| Formula | Symmetry | System | Functional | Remark | Result | measured |
|---|---|---|---|---|---|---|
| pyrochlore O₇Ti₂Yb₂ | - | +3% (001) biaxial strain | PBEsol | - | lowest ω_opt(Γ) (< 0 if imaginary) -97.61 cm⁻¹; ε_∞ (isotropic average) 6.073; static refractive index n(0) averaged over directions 2.464; linear birefringence (e-ray index minus o-ray index) -0.038 | - |
| Ge₂O₆Ti | C222 | - | SevenNet-0 (machine-learned potential) | - | formation energy per atom -2.11 eV/atom | - |
| LaPrSi₄Zn₆ | P6/mmm | -2.4% (0001) biaxial strain | PET-OMat-S (machine-learned potential) | - | energy difference ΔE with respect to the unstrained lattice 8.154 meV atom⁻¹; average in-plane stress (σ_xx + σ_yy)/2 (tensile > 0) -2.873 GPa | - |
| Ga4AlAs2Sb3 | R3m | - | PBEsol | - | cell parameter a 4.209 angstrom; c-axis lattice parameter 51.63 angstrom; crystallographic density D_x 5.163 g/cm^3; average nearest-neighbor distance ⟨d_NN⟩ 2.534 angstrom | - |
| C₆Si₅V | P3m1 | - | PET-OMat-S (machine-learned potential) | - | K_0 205 GPa | - |
| MoSSe | - | freestanding sheet, biaxially strained in plane by +4.8% | LDA | - | valence band maximum below the vacuum level 5.46 eV | - |
| Co₂GdSi₂ | I4/mmm | under uniaxial strain of +1.2% in the [001] direction | PBE | - | average DOS within approximately ±0.2 eV of the Fermi level 0.582 states/eV per atom; spin polarisation near the Fermi level 7.03 %; maximum local spin moment 6.797 μB; energy difference ΔE with respect to the unstrained lattice 0.952 meV atom⁻¹; uniaxial stress (+ tensile, − compressive) 1.915 GPa | - |
| BrPSc₂ | P4/mmm | - | PBEsol | doubtful | average DOS within approximately ±0.4 eV of the Fermi level 0.909 states/eV per atom | - |
| 1T-PtSe₂ | - | -1% (0001) biaxial strain | PBE+D3(BJ) | - | ε_⊥ (normal to the (0001) plane) 1.432 % | - |
| NbO₄Y | Pnna | with the lattice vectors of BiNbO₄ | PBEsol | - | maximum zone-centre phonon frequency ω_max of the modelled cell 790.6 cm⁻¹ | - |
| Fe | Fm3̄m | - | SevenNet-l3i5 (machine-learned potential) | - | Hill-averaged shear modulus G_H 68.87 GPa; Young's modulus E in the Hill approximation 174.1 GPa; stiffness matrix element C11 139.7 GPa; stiffness matrix element C12 114.8 GPa; stiffness matrix element C44 174.4 GPa; Voigt-Reuss-Hill Poisson ratio ν_VRH 0.264 | Fe (Im-3m): shear modulus = 80 GPa (99.9+% purity), Young's modulus = 207 GPa (annealed); Fe (α, bcc, Im-3m): Poisson's ratio = 0.28 |
| Sc3In2N5 | I4/mmm | +1.5% biaxial strain in the (001) plane, other dimensions held | PET-MAD-S 1.6 (machine-learned potential) | - | energy difference ΔE with respect to the unstrained lattice 7.112 meV atom⁻¹; average in-plane stress (σ_xx + σ_yy)/2 (tensile > 0) 6.125 GPa | - |